DFT results

* C2TiW (space group R-3m), Cl dopant on a C site, on 1 of 26 sublattice sites: RPBE (remark: doubtful: it includes the strain energy of another functional's geometry) ΔE_sub 1.98 eV
* C2MoSi (space group P-4m2), Ga dopant on a Mo site, on 1 of 8 sublattice sites: DFT-PBEsol ΔE_sub -0.92 eV
* Li9Al4 (space group P-1), Zn substituting for Al (site 2 of 2), 1 in 8: PET-OMat-S (machine-learned potential) ΔE_sub 0.05 eV
* alpha-ThSi2-type lanthanum disilicide, In dopant on a Si site, on 1 of 20 sublattice sites: DFT (LDA) (remark: doubtful: it includes the strain energy of another functional's geometry) ΔE_sub 0.62 eV
* InNaO8Re2 (space group I-4), N dopant on an O site (site 2 of 2), on 1 of 16 sublattice sites: DFT-PBEsol ΔE_sub 3.31 eV
* anduoite (ruthenium diarsenide), Sn dopant on an As site, on 1 of 16 sublattice sites: DFT-PBE (remark: doubtful: it includes the strain energy of another functional's geometry) ΔE_sub 1.15 eV
* hafnium(IV) silicate (HfSiO4) (space group P2_1), Fe dopant on a Si site (site 1 of 2), on 1 of 4 sublattice sites: DFT-r2SCAN (remark: doubtful: it includes the strain energy of another functional's geometry) ΔE_sub 6.00 eV
* half-Heusler hafnium nickel stannide, In dopant on a Sn site, on 1 of 8 sublattice sites: DFT-r2SCAN ΔE_sub 1.11 eV
* AgBa2Cu2NaO4 (space group P-1), Zn dopant on a Cu site (6-fold site), on 1 of 6 sublattice sites: PET-OMat-S (machine-learned potential) ΔE_sub -0.05 eV
* BaSrNb2O6 (space group I4/mmm), H substituting for O, 1 in 18: DFT-PBE ΔE_sub 5.19 eV
* Zr2InN (space group P63/mmc), Hf substituting for Zr, 1 in 16: DFT-PBEsol ΔE_sub 0.10 eV
* anhydrous lithium hydroxide (LiOH) (space group P4/nmm), Mn dopant on a Li site, on 1 of 16 sublattice sites: r2SCAN+rVV10 (remark: doubtful: it includes the strain energy of another functional's geometry) ΔE_sub 3.44 eV
* TaNbO5 (space group Pmm2), Zr substituting for Ta (7-fold site), 1 in 4: DFT-PBE ΔE_sub 0.34 eV
* bcc elemental tantalum, substitutional Nb, on 1 of 32 sublattice sites: rVV10 (remark: doubtful: it includes the strain energy of another functional's geometry) ΔE_sub 0.04 eV
* Pd2SiGe (space group Pmc21), C substituting for Si, 1 in 8: PET-OMat-S (machine-learned potential) ΔE_sub 4.13 eV
* S4TaW (space group P-6m2), As dopant on a S site (next to 3 Ta), on 1 of 16 sublattice sites: PBE+D3(BJ) ΔE_sub 2.42 eV
* MoN2W (space group P6_3/mmc), P dopant on a N site, on 1 of 16 sublattice sites: DFT-PBEsol ΔE_sub 2.13 eV
* Cu3SSe2 (space group Cmcm), P dopant on a Se site, on 1 of 12 sublattice sites: DFT-PBEsol (remark: doubtful: it includes the strain energy of another functional's geometry) ΔE_sub 0.31 eV
* rock-salt NaF (space group Fm-3m), Ba substituting for Na, 1 in 16: MACE-MPA-0 (machine-learned potential) ΔE_sub -1.07 eV
* Hg3Zn3S4Se2 (space group P3m1), Br substituting for Se (next to 4 Hg), 1 in 6: DFT-PBE (remark: doubtful: it includes the strain energy of another functional's geometry) ΔE_sub -0.01 eV
* beta-stannous telluride, Br dopant on a Te site, on 1 of 16 sublattice sites: revTPSS (remark: doubtful: it includes the strain energy of another functional's geometry) ΔE_sub 0.17 eV
* 2H beta-gallium monoselenide, Cl dopant on a Se site, +2.4% (0001) epitaxial strain, dopant fraction 1/16: PBE+D3(BJ) (remark: doubtful) ΔE_sub 0.48 eV
* Cs2Se4Si (space group P-1), Ga dopant on a Si site, on 1 of 4 sublattice sites: PET-MAD-S 1.6 (machine-learned potential) ΔE_sub 0.49 eV
* SnSi13 (space group R3), B substituting for Si (site 4 of 5), 1 in 26: DFT-r2SCAN ΔE_sub 0.89 eV